crystal & case & method & remark & result \\
\hline
a-InZnO (In:Zn = 1:5) & O atom (neighbours Zn at 1.91 Å (which has 3 O), Zn at 1.98 Å (4 O), Zn at 2.05 Å (4 O), In at 2.27 Å (5 O); 1.65 Å from the defect) at an O vacancy (charge +2; the missing O was bonded to 4 Zn; nearest metals Zn at 1.9 Å, Zn at 2.2 Å, Zn at 2.5 Å, Zn at 2.5 Å and Zn at 3.3 Å) & LAK ΔSCF on r2SCAN geometries & not checked against measurements; a learned potential made the glass; without the cell's charged background, about 0.2 eV higher per unit of positive charge & O 1s chemical shift in binding energy, referenced to the average of all O sites in the defect-free film 0.85 eV \\
a single Rh adatom on monolayer 1T-PtS2 & - & rev-vdW-DF2 & the same calculation in r2SCAN+rVV10 missed its lab check on barriers & ΔE$_{hop}$, easy direction 0.333 eV \\
bare (110)-oriented NiAl surface & ordered monolayer of the phosphonic acid C8H19O3P (R-PO(OH)2 → RPO3H* + ½ H2, R = octyl), 4.33 molecules per nm², 1 per cell & BEEF-vdW on rev-vdW-DF2 geometries & not checked against measurements & grafting energy per molecule from the vapour onto the ungrafted surface (favourable when negative) -2.62 eV; bare-substrate work function 4.93 eV \\
reaction Rh(cod)(Cp)* + O* → Rh(cyclo[CH2CH2CHCHCH2CHCHCH])(Cp)* + OH* on Rh(111) precovered with 7.6 O per nm² & 1.57 nm² cell, cod: 1,5-cyclooctadiene & harmonic transition-state theory on r2SCAN+rVV10//rev-vdW-DF2 & the same calculation in rev-vdW-DF2 missed its lab check on clean surfaces' barriers; the layer rearranges into a higher form than its reference, and a lower one may exist; the layer has a lower arrangement that the search missed; the search may have missed a lower arrangement of the layer; the slab's lower magnetic state isn't used; may be too fast, as any rise to the separated fragments isn't counted & lg(k$_{f}$/s⁻¹) at 200 °C, site-normalised, unit coverages 2.8; lg(k$_{f}$/s⁻¹) at 300 °C, site-normalised, unit coverages 4.7; lg(k$_{f}$/s⁻¹) at 400 °C, site-normalised, unit coverages 6.1 \\